First-principles data

Formula, Symmetry, System, Functional, Remark, Result, experiment
AlB5P6, Amm2, at 2 GPa, GFN1-xTB (tight binding), -, cell volume per atom 16.2 Å3/atom, -
W2GeSi3, Amm2, -1% uniaxial strain along [100], MACE-MPA-0 (machine-learned potential), -, cell volume per atom 13.8 Å3/atom, -
ZnMgO2, R3m, at 12 GPa, LDA, -, cell volume per atom 10.6 Å3/atom, -
HfZr2TiO8, Cmm2, -4.5% biaxial strain in the (001) plane, mBJ, -, harmonic mean of the directional hole effective masses 2.352 m₀, -
FeCoPt2, Cmmm, -, PBEsol, -, calculated E_g 0.00 eV, -
TiZrHf2O8, Pm, "-3.6% uniaxial strain along [001], other dimensions held", PBEsol, -, ⟨d_NN⟩ 2.005 Å; min. Zr–1NN distance 2.010 Å; first-shell Zr bond distance (max.) 2.268 Å, -
perovskite CrYO3, -, +1.5% biaxial strain in the (001) plane, PET-OMat-S (machine-learned potential), not the ground state, cell volume per atom 11.6 Å3/atom, -
CdI2-type FeBr2, P-3m1, -, PET-OMat-S (machine-learned potential), doubtful: it includes the strain energy of another functional's geometry, formation energy from the elements -0.55 eV/atom, formation enthalpy = -57.15 kcal/mol (298 K)